DFT results

Within OFR2, Ca$_6$VO$_8$ (space group I4/mmm) (remark: doubtful: the average over energy may be far from the value at the Fermi level itself, and can even change the other way) is found to have an electronic DOS in a window of about ±0.4 eV centered on the Fermi energy of 0.269 states/eV per atom. The (11-20) surface of Sn$_3$SeTe$_2$ (space group P-3m1) (slab thickness = 8.7 Å) was studied in WC (remark: doubtful: it includes the strain energy of another functional's geometry), where its surface energy γ equals 0.41 J m-2. A nanosheet of Ga$_2$SeS (space group R3m) (2-layer) was studied in r2SCAN+D3(BJ), where its cleaving energy equals 0.27 J m-2. Within optB88-vdW, a neutral Au vacancy (V$_\text{Au}$) in Ba$_2$AgAuAs$_2$ (space group P-6m2) (24-atom cell, μ$_i$ = μ$_i$(pure element)) (remark: doubtful: it includes the strain energy of another functional's geometry) is found to have a defect formation enthalpy ΔH$_f$ of 0.76 eV. Within BEEF-vdW, In-site Pt (Pt$_\text{In}$) in D022 Pd$_3$In (1-in-8 replacement) (remark: doubtful: it includes the strain energy of another functional's geometry) is found to have a substitutional energy of 1.76 eV. Within PBEsol+D3(BJ), the (001) surface of LiUN$_2$ (space group I4$_1$/amd) (slab thickness = 13.8 Å) is found to have an electronic DOS in a window of about ±0.2 eV centered on the Fermi energy of 0.946 states/eV per atom, a spin polarization P close to the Fermi level of 96.66 % and a largest single-site spin moment (m$_{max}$) of 0.942 μ_B. A neutral Al vacancy (V$_\text{Al}$) in La$_3$AlO (space group Pm-3m) (40-atom cell, μ$_i$ = μ$_i$(pure element)) was studied in r²SCAN, where its defect formation enthalpy ΔH$_f$ equals 2.90 eV. Within r²SCAN, Bi-site Be (Be$_\text{Bi}$) in rhombohedral bismuth ferrite (1-in-8 replacement) is found to have a substitutional energy of -0.06 eV. Within PBEsol, barium indate (space group C2/m) is found to have an effective mass of electrons of 0.29 mₑ. Fe$_2$Hf$_3$Si$_4$ (space group C2/m) was studied in PBEsol, where its electronic DOS in a window of about ±0.2 eV centered on the Fermi energy equals 0.492 states/eV per atom, its Hill-averaged shear modulus G$_H$ equals 105.4 GPa, its Hill Young's modulus E$_H$ equals 264.3 GPa, its Poisson's ratio from the Hill-averaged bulk and shear moduli equals 0.254, its v$_L$ (polycrystal) equals 5.792 km/s and its transverse elastic wave velocity in the polycrystal equals 3.327 km/s. Within HSE06, Fe4Co5Al3 (space group Imm2) is found to have a computed energy band gap of 0.00 eV. Pt2Cu3Al4 (space group P2/m) was studied in HSE06, where its electronic DOS in a window of about ±0.4 eV centered on the Fermi energy equals 0.283 states/eV per atom. Within B3PW91, Ta substituting for W (next to 6 Te) in W2STe3 (space group P-3m1) (1 in 12) (remark: doubtful) is found to have a net magnetic moment of the simulation cell (spin only) of 0.500 μ_B and a largest single-site spin moment (m$_{max}$) of 0.058 μ_B. Within HSE06, Cs$_4$Co$_2$SeS$_3$F$_2$ (space group Cm) is found to have a computed energy band gap of 2.03 eV. Within HSE06, the (010) surface of AuCuNi$_3$Sn$_2$ (space group Cm) (slab thickness = 5.9 Å) is found to have a computed energy band gap of 0.00 eV. Within AM05, ZrTi$_2$N$_3$ (space group C2/m) (remark: doubtful: it includes the strain energy of another functional's geometry) is found to have a formation enthalpy of -1.78 eV atom⁻¹.